Calculated properties

PdGe2 (Pnnm), (010) surface by r²SCAN+rVV10 => workfunction 4.58 eV
ZrNbGa (#194), spin-orbit: if heavy by isotropic Eliashberg theory in r²SCAN => superconducting T_c within the isotropic approximation to Eliashberg theory 0.0 K
Sc2V3O8 (#36) by DFT (r2SCAN) => incompressibility 170 GPa
Y4HfN4 (#87) by the bands' velocities (r²SCAN, with PBEsol's spin-orbit correction) => plasma frequency (r2SCAN, with any SOC correction) 3.42 eV
Ca3SnTe4 (#123) by hybrid DFT (HSE06) => V/N 32.5 Å3/atom
ZnSiBi2 (103) (#122) by r²SCAN+rVV10 => E_surf 0.64 J/m2
W2Al3Ge (#1) by DFT (r2SCAN) => charge-current spin polarization P_j (majority spin positive) 0.00 %, ω_p,min over all directions 2.31 eV, max. eigenvalue of the ω_p tensor 2.70 eV, ρλ product 35.9 10⁻¹⁶ Ω m², resistivity times electron mean free path along the axis where the product is smallest 28.4 10⁻¹⁶ Ω m², ρλ along the worst axis 42.8 10⁻¹⁶ Ω m²
CaAl2O4 (monocalcium aluminate) (#227) by a photodiode's simulation (drift-diffusion, with HSE06's gap and AMSET on r²SCAN's bands) (remark: for evenly absorbed light, since the calculation absorbs none) => bandwidth (BW) as a photodiode 0.86 GHz, J_sat 196.2 A/cm²
scandium aluminate perovskite (#62) by r²SCAN, of the electrons alone, at long wavelengths => birefringence 0.058, refractive index 2.028
MgFeGaO4 (Imma), temperature: 300 by Boltzmann equation in the hybrid HSE06 => phonon ⟨Γ/ω⟩ at 300 K (HSE06, BTE) 1.81 %, proportion of lattice thermal conductivity due to interband phonon tunnelling at 300 K (Boltzmann transport, HSE06) 2.80 %
Gd4SiS3 (#139) by DFT (r2SCAN) => ΔH_f -1.96 eV atom⁻¹
LaYTe3 (#62) by r²SCAN, harmonic => lowest zone-center optical phonon frequency from r2SCAN (imaginary modes shown as negative) 51 cm^-1, r2SCAN wavenumber of the highest optical mode at Γ excluding the non-analytical term 176 cm^-1, lowest cell-doubling phonon frequency (r2SCAN, negative if imaginary) 28 cm^-1, r²SCAN minimum phonon frequency (negative if imaginary, otherwise set to 0) 0 cm^-1, highest lattice vibrational frequency from the r2SCAN meta-GGA 183 cm^-1, r²SCAN mean phonon frequency 103 cm^-1
KAg4In8 (I4/mmm) by phonons alone in r²SCAN, at 300 K => r2SCAN electron mean free path at 300 K, including any spin-orbit correction 7.0 nm, r2SCAN electron-phonon resistivity at 300 K, SOC-corrected where applicable 25.46 μΩ·cm
HfNiBe4 (#187) by DFT (r2SCAN) => ΔH_f -0.35 eV atom⁻¹
PtSi (P212121) by DFT (r2SCAN) => net magnetic moment μ 0.00 μ_B/atom
Y2Pt8B (011) (#38) by DFT (r2SCAN) => E_surf 1.61 J/m2
PbB4O7 (lead tetraborate) (#31) by hybrid DFT (HSE06) => computed VBM–CBM gap 5.65 eV
Sc5Re2C7 (#65) by the Boltzmann equation for a metal (on r²SCAN's electron-phonon coupling, with PBEsol's spin-orbit correction) => r2SCAN electron mean free path at 300 K, including any spin-orbit correction 12.6 nm, intrinsic (phonon-limited) resistivity ρ at 300 K 22.83 μΩ·cm, r2SCAN resistivity of a square wire of width 8 nm at 300 K, including any spin-orbit correction 22.8 μΩ·cm, electron Drude lifetime τ_D at T = 300 K from r2SCAN, with spin–orbit correction if any 25.4 fs, resistivity along the most resistive direction divided by that along the least resistive (r²SCAN, any spin-orbit correction included) 11.65, minimum over directions of the phonon-limited resistivity ρ at 300 K (r2SCAN, with SOC correction if any) 13.11 μΩ·cm
Ba3NiO4 (10-14) (#167) by DFT (r2SCAN) => E_surf 0.68 J/m2
Hf2Ti3N4 (#164) by the Boltzmann equation for a metal (r²SCAN, scaled by Ziman's formula, with PBEsol's spin-orbit correction) => r2SCAN Ziman electron-phonon resistivity at 77 K, SOC-corrected where applicable 3.42 μΩ·cm
Na3BaGe3 (#12) by DFT (r2SCAN) => theoretical density 3.48 g/cc, E_hull (compound itself excluded from the hull) 20 meV/atom, atomization energy per atom 2.76 eV atom⁻¹, total density of states (TDOS) at E_F 0.27 per eV per atom
GeSb3S6 (#146) by r²SCAN+rVV10, from the Fermi surface => mean plasma energy ħω_p 1.93 eV
Mg2Ni2Ge (#71) by r²SCAN, from the Fermi surface => mean plasma energy ħω_p 5.47 eV
A15 Zr3Au (221) (#223) by DFT (r2SCAN) => workfunction 3.50 eV